Computed values

Calculations on NbNi8 (I4/mmm) (+1.5% biaxial strain in the (100) plane) with GGA-PBEsol yield a cell volume per atom of 11 A^3/atom.
With r2SCAN meta-GGA, we obtain for tetragonal Y$_{5}$CoPd$_{4}$ (P4/mmm, no. 123) a ρ of 7.324 g/cm3, a ⟨d$_{NN}$⟩ of 3.000 Å, a unit cell dimension a of 3.476 Å, a c-axis length of 17.44 Å and a first-shell ⟨d⟩ at the Pd site of 3.149 Å.
Calculations on orthorhombic Rb$_{2}$CuPo$_{2}$ (Ibam, no. 72) (+0.5% biaxial strain in the (001) plane) with r2SCAN meta-GGA yield an average DOS within approximately ±0.2 eV of the Fermi level of 0.904 states/eV per atom, a strain energy of 0.168 meV/atom and a mean in-plane stress σ$_{∥}$ (positive = tensile) of 0.168 GPa.
Calculations on Ce3GeN (Pm-3m) with r2SCAN meta-GGA (remark: doubtful) yield a formation energy from the elements of -1.1 eV atom⁻¹.